{"formula": "Li2NiGe3O8", "sg": "No. 212", "xc": "r²SCAN+U", "fully spin-polarised energy range at the top of the valence band [eV]": 0.76, "energy separation between the spin-up and spin-down conduction band minima [eV]": 0.07}
{"formula": "Tl2NiInF6", "sg": "Fm-3m", "xc": "r²SCAN+U", "fully spin-polarised energy range at the top of the valence band [eV]": 3.53, "energy separation between the spin-up and spin-down conduction band minima [eV]": 0.92}
{"formula": "C38H24Co2N6O10", "sg": "P-1", "xc": "r²SCAN+rVV10", "fully spin-polarised energy range at the top of the valence band [eV]": 0.15, "energy separation between the spin-up and spin-down conduction band minima [eV]": 0.08}
{"formula": "Ba2NiFe10Sn2O22", "sg": "No. 164", "xc": "r²SCAN+U", "fully spin-polarised energy range at the top of the valence band [eV]": 0.00, "energy separation between the spin-up and spin-down conduction band minima [eV]": 0.55}
{"formula": "CsPbMoF6", "sg": "Imma", "xc": "r²SCAN+U", "fully spin-polarised energy range at the top of the valence band [eV]": 1.27, "energy separation between the spin-up and spin-down conduction band minima [eV]": 0.09}
{"formula": "Ca7CuPt2O12", "sg": "No. 5", "xc": "r²SCAN", "fully spin-polarised energy range at the top of the valence band [eV]": 0.03, "energy separation between the spin-up and spin-down conduction band minima [eV]": 1.54}
{"formula": "Fe5Si3O12", "sg": "No. 9", "xc": "r²SCAN+U", "fully spin-polarised energy range at the top of the valence band [eV]": 0.05, "energy separation between the spin-up and spin-down conduction band minima [eV]": 0.05}
{"formula": "RbCeS2", "sg": "R-3m", "xc": "r²SCAN+rVV10", "fully spin-polarised energy range at the top of the valence band [eV]": 2.07, "energy separation between the spin-up and spin-down conduction band minima [eV]": 0.16}
{"formula": "K5AmMo4O16", "sg": "P2/m", "xc": "r²SCAN", "fully spin-polarised energy range at the top of the valence band [eV]": 2.02, "energy separation between the spin-up and spin-down conduction band minima [eV]": 1.66}
{"formula": "double perovskite Dy2NiMnO6", "xc": "r²SCAN+U", "fully spin-polarised energy range at the top of the valence band [eV]": 0.41, "energy separation between the spin-up and spin-down conduction band minima [eV]": 0.81}
{"formula": "Cs(BF4)2", "sg": "No. 12", "xc": "r²SCAN", "fully spin-polarised energy range at the top of the valence band [eV]": 0.02, "energy separation between the spin-up and spin-down conduction band minima [eV]": 8.15}
{"formula": "BaMoF5", "sg": "No. 19", "xc": "r²SCAN+U", "fully spin-polarised energy range at the top of the valence band [eV]": 3.02, "energy separation between the spin-up and spin-down conduction band minima [eV]": 0.04}
{"formula": "HgNp(PO4)2", "sg": "No. 12", "xc": "r²SCAN+U", "fully spin-polarised energy range at the top of the valence band [eV]": 0.80, "energy separation between the spin-up and spin-down conduction band minima [eV]": 0.56}
{"formula": "CrO(PO4)", "sg": "No. 2", "xc": "r²SCAN+U+rVV10", "fully spin-polarised energy range at the top of the valence band [eV]": 0.54, "energy separation between the spin-up and spin-down conduction band minima [eV]": 1.58}
{"formula": "CaV3O(PO4)3", "sg": "No. 4", "xc": "r²SCAN+U", "fully spin-polarised energy range at the top of the valence band [eV]": 2.09, "energy separation between the spin-up and spin-down conduction band minima [eV]": 1.27}
{"formula": "Sr3CaRhO6", "sg": "No. 167", "xc": "r²SCAN", "fully spin-polarised energy range at the top of the valence band [eV]": 0.17, "energy separation between the spin-up and spin-down conduction band minima [eV]": 2.37}
{"formula": "MgTaMoO6", "sg": "No. 102", "xc": "r²SCAN+U", "fully spin-polarised energy range at the top of the valence band [eV]": 0.75, "energy separation between the spin-up and spin-down conduction band minima [eV]": 0.53}
{"formula": "CrB6H16", "sg": "No. 2", "xc": "r²SCAN+rVV10", "fully spin-polarised energy range at the top of the valence band [eV]": 2.36, "energy separation between the spin-up and spin-down conduction band minima [eV]": 0.42}
{"formula": "CsIn2VCl6", "sg": "No. 14", "xc": "r²SCAN+U+rVV10", "fully spin-polarised energy range at the top of the valence band [eV]": 0.04, "energy separation between the spin-up and spin-down conduction band minima [eV]": 1.53}
{"formula": "YNpCl6", "sg": "C2", "xc": "r²SCAN+rVV10", "fully spin-polarised energy range at the top of the valence band [eV]": 2.67, "energy separation between the spin-up and spin-down conduction band minima [eV]": 0.66}
{"formula": "Fr2KAmF6", "sg": "No. 225", "xc": "r²SCAN", "fully spin-polarised energy range at the top of the valence band [eV]": 4.15, "energy separation between the spin-up and spin-down conduction band minima [eV]": 1.76}
{"formula": "CeCuOTe", "sg": "No. 11", "xc": "r²SCAN", "fully spin-polarised energy range at the top of the valence band [eV]": 0.54, "energy separation between the spin-up and spin-down conduction band minima [eV]": 0.47}
{"formula": "KRuIO6", "sg": "No. 149", "xc": "r²SCAN", "fully spin-polarised energy range at the top of the valence band [eV]": 0.75, "energy separation between the spin-up and spin-down conduction band minima [eV]": 1.18}
{"formula": "C12H14Cu3N16O6", "sg": "No. 2", "xc": "r²SCAN+rVV10", "fully spin-polarised energy range at the top of the valence band [eV]": 0.18, "energy separation between the spin-up and spin-down conduction band minima [eV]": 1.20}